Within DFT-PBEsol, KScTe2 (space group P63/mmc) is found to have a volume of 31.4 Å³/atom.
Sc3Sb2Se (space group Immm) was studied in r2SCAN+SOC, where its density of states within about 0.2 eV of the Fermi level equals 0.371 states/eV per atom.
Within DFT-HSE06, CsK3Au2P2 (space group Pm) is found to have a calculated smallest direct gap of 1.462 eV.
ScZrRhCu (space group F-43m) was studied in DFT-r2SCAN, where its lattice constant a equals 6.503 Å, its density equals 7.309 g/cm³, its mean distance to the nearest neighbour equals 2.816 Å, its shortest distance from Cu to its first shell of neighbours equals 2.816 Å and its longest distance from Cu to its first shell of neighbours equals 2.816 Å.